First-principles data

compound & space group & system & theory & result \\
\hline
zinc-blende SiGe & F-43m & +2.25% shear strain between [110] and [001] & Tersoff (force field) & min. optical phonon freq. at Γ (imag. as negative) 440.3 cm⁻¹ \\
Hg3SSeTe & No. 156 & - & r²SCAN & min. optical phonon freq. at Γ (imag. as negative) 14.01 cm⁻¹ \\
NbAs & No. 109 & - & GGA-PBE & min. optical phonon freq. at Γ (imag. as negative) 140.6 cm⁻¹ \\
B3As2Sb & No. 156 & [0001] axis strained by -2.4%, remaining dimensions unchanged & GGA-PBEsol & min. optical phonon freq. at Γ (imag. as negative) 96.17 cm⁻¹; average ε∞ 10.42; zero-frequency electronic refractive index (directional average) 3.228 \\
hcp Cu & - & +2% (0001) biaxial strain & r²SCAN & min. optical phonon freq. at Γ (imag. as negative) 121.3 cm⁻¹ \\
TaTe2 & No. 194 & - & vdW-DF-C09 & min. optical phonon freq. at Γ (imag. as negative) 29.90 cm⁻¹ \\
Ru2PtNi & No. 123 & - & SevenNet-l3i5 (machine-learned potential) & min. optical phonon freq. at Γ (imag. as negative) 21.05 cm⁻¹ \\
Co10NiCu & No. 156 & - & MACE-MPA-0 (machine-learned potential) & min. optical phonon freq. at Γ (imag. as negative) 36.65 cm⁻¹ \\
VCo3 & No. 139 & - & MACE-MPA-0 (machine-learned potential) & min. optical phonon freq. at Γ (imag. as negative) 158.2 cm⁻¹ \\
ordered CdSe0.5Te0.5 & No. 160 & -2.4% (0001) biaxial strain & bond-order (force field) & min. optical phonon freq. at Γ (imag. as negative) 54.47 cm⁻¹ \\
2H-MoTe2 & P63/mmc & +3.6% uniaxial strain along [1-100], other dimensions held & r2SCAN+rVV10 & min. optical phonon freq. at Γ (imag. as negative) 21.26 cm⁻¹ \\
PbCd2Te3 & No. 156 & - & PET-OMat-S (machine-learned potential) & min. optical phonon freq. at Γ (imag. as negative) 13.51 cm⁻¹ \\
CoNi3GeSi3 & No. 6 & - & MACE-MPA-0 (machine-learned potential) & min. optical phonon freq. at Γ (imag. as negative) 134.4 cm⁻¹ \\
ScCd4 & No. 87 & - & MACE-MPA-0 (machine-learned potential) & min. optical phonon freq. at Γ (imag. as negative) 50.51 cm⁻¹ \\
YSc6GaN8 & No. 12 & - & PET-OMat-S (machine-learned potential) & min. optical phonon freq. at Γ (imag. as negative) -78.61 cm⁻¹ \\
PtPdFe2 & Pmmm & - & PET-OMat-S (machine-learned potential) & min. optical phonon freq. at Γ (imag. as negative) 88.69 cm⁻¹ \\
BaZnOS & No. 63 & - & r²SCAN & min. optical phonon freq. at Γ (imag. as negative) 69.37 cm⁻¹; average ε∞ 4.753; zero-frequency electronic refractive index (directional average) 2.180 \\
ordered AlAs0.25P0.75 & No. 215 & ε_biax = +1.5% in the (111) plane, all other strains zero & MACE-MPA-0 (machine-learned potential) & min. optical phonon freq. at Γ (imag. as negative) 129.6 cm⁻¹ \\
SnTiO2S2 & No. 65 & - & MACE-MPA-0 (machine-learned potential) & min. optical phonon freq. at Γ (imag. as negative) -255.3 cm⁻¹ \\
B3 ZnO & - & +1.8% shear deformation between [001] and [110] & DFT-LDA & min. optical phonon freq. at Γ (imag. as negative) 401.0 cm⁻¹ \\
In2AlSb3 & No. 44 & - & MACE-MPA-0 (machine-learned potential) & min. optical phonon freq. at Γ (imag. as negative) 46.87 cm⁻¹ \\
ordered In0.5Al0.5Sb & No. 115 & - & PET-MAD-S 1.6+D3(BJ) (machine-learned potential) & min. optical phonon freq. at Γ (imag. as negative) 45.94 cm⁻¹ \\
TiSnO4 & Cmmm & - & SevenNet-l3i5 (machine-learned potential) & min. optical phonon freq. at Γ (imag. as negative) -96.72 cm⁻¹ \\
NiAs2 & C2/c & - & GGA-PBE & min. optical phonon freq. at Γ (imag. as negative) 93.64 cm⁻¹ \\